crystal & system & theory & Co 3d share of the extra electron's orbital in the relaxed anion [%] & Co 4s share of the extra electron's orbital in the relaxed anion [%] & root-mean-square radius of the extra electron's orbital in the relaxed anion [Å] \\
\hline
gaseous CoH(iPr-amd) & name: (N,N'-diisopropylacetamidinato)hydridocobalt & ωB97M-V//ωB97X-D3(BJ) & 69 & 25 & 1.4 \\